{"compound": "Ga8Se5Te3", "system": "isolated sheet", "method": "DFT (r2SCAN)", "remark": "doubtful", "IP [eV]": 5.74}
{"compound": "In2Si2O7", "space_group": "C2/m, #12", "system": "neutral Si vacancy (VSi), simulation box of 33 atoms", "method": "DFT (PBEsol)", "total magnetization of the cell [μB]": 4, "largest local magnetic moment (spin contribution) [μB]": 0.853}
{"compound": "SnSiO4", "space_group": "Cmmm", "system": "neutral O vacancy (4-fold site), 24-atom cell, from the pure elements", "method": "MACE-MPA-0 (machine-learned potential)", "remark": "doubtful: a label or description may not fit the structure that was computed", "formation enthalpy [eV]": 3.63}
{"compound": "MoWTe4", "space_group": "C2/m, #12", "system": "isolated sheet, 2 ML", "method": "PBE0@PBE", "CBM depth below vacuum [eV]": 3.14}